Computed values

## Cu2ZnTiTe4 in P-42m
DFT-r2SCAN results
magnetic moment per atom: 0.00 μB/atom

## KNbS2 in P6_3/mmc
r2SCANh results
magnetic moment per atom: 0.00 μB/atom

## ZrTiCN in R3m
DFT-r2SCAN results
magnetic moment per atom: 0.00 μB/atom

## VGe in P2_13
DFT-r2SCAN results
bulk modulus B0: 168 GPa

## Sr2Rh3Ir2B4 in Fmmm
DFT-r2SCAN results
formation energy: -0.66 eV per atom

## shcherbinaite (V2O5)
DFT-r2SCAN results
high-frequency dielectric constant ε∞ (r2SCAN): 5.15
experiment: electronic permittivity = 4

## ScHfIr2BiTe in I-4
DFT-r2SCAN results
magnetic moment per atom: 0.00 μB/atom

## SrPtAs2 in P2_1/c
DFT-r2SCAN results
volume: 25.1 A^3/atom

## Ti2V2W3Zn in P4/mmm
DFT (LDA) results
magnetic moment per atom: 0.00 μB/atom

## LaCuZnAs2 in P3m1
DFT-HSE06 results
calculated E_gap: 0.46 eV

## NaW2SbO8 in P1
DFT-r2SCAN results
magnetic moment per atom: 0.00 μB/atom

## Ti6AlC4 in Cmcm
DFT-r2SCAN results
bulk modulus B0: 191 GPa